* dicobalt boride [I4/mcm, #140], O_B center, on 1 of 8 sublattice sites: GGA-PBEsol (remark: doubtful) net spin moment of the cell 16.19 μB
* RuSc2LaO6 [R3, #146], Zr_Sc center (site 2 of 2), Zr doping level: 25%: r²SCAN net spin moment of the cell 1 μB, largest spin moment on one atom 0.573 μB
* AlGa2In3N6 [P3m1, #156], neutral V_In center (site 1 of 3), cell size N_atoms = 36: AM05 (remark: doubtful: the moment doesn't fit the electron count, so bands are partly filled on this k-mesh) net spin moment of the cell 2.853 μB, largest spin moment on one atom 0.633 μB
* ZnMgO2 [Pmn21, #31], N_O center (next to 1 Mg and 3 Zn), biaxial ε∥ = +1% on (001) ≡ {100}_tet, 25% N: GGA-PBEsol (remark: doubtful: the moment doesn't fit the electron count, so bands are partly filled on this k-mesh) net spin moment of the cell 0.622 μB, largest spin moment on one atom 0.260 μB
* lonsdaleite (C) [P63/mmc], neutral H interstitial, 72-atom cell: SCC-DFTB (tight binding) net spin moment of the cell 1 μB, largest spin moment on one atom 0.498 μB
* AlInN2 [P3m1, #156], neutral V_N center (next to 1 Al and 3 In), cell size N_atoms = 36: r²SCAN (remark: doubtful) net spin moment of the cell 0.479 μB, largest spin moment on one atom 0.024 μB
* MoSTe [P-3m1, #164], N_S center, at a (0001) biaxial strain of -0.8% (ordered structure's axes), site fraction 1/8: HSE03 (remark: doubtful) net spin moment of the cell 0.500 μB, largest spin moment on one atom 0.124 μB
* boron phosphide [P3m1, #156], C_P center (site 1 of 2), on 1 of 18 sublattice sites: rev-vdW-DF2 net spin moment of the cell 0.902 μB, largest spin moment on one atom 0.034 μB
* yttrium niobate [P2/c, #13], H_O center (4-fold site), on 1 of 16 sublattice sites: GGA-PBE net spin moment of the cell 1 μB, largest spin moment on one atom 0.432 μB
* Sc2Ge2S5 [P-3m1], Zr substituting for Sc, 1 in 8: rSCAN (remark: doubtful) net spin moment of the cell 0.984 μB, largest spin moment on one atom 0.275 μB
* Al5Ga3N8 [P3m1, #156], Pb_Ga center (site 2 of 3), Pb doping level: 11.1%: PBE+D3 net spin moment of the cell 0.920 μB, largest spin moment on one atom 0.221 μB
* silicon carbide [I-4m2, #119], B_C center, 6.25% B-doped, under +0.5% (001) epitaxial strain: PBE+D3(BJ) (remark: doubtful) net spin moment of the cell 0.130 μB, largest spin moment on one atom 0.019 μB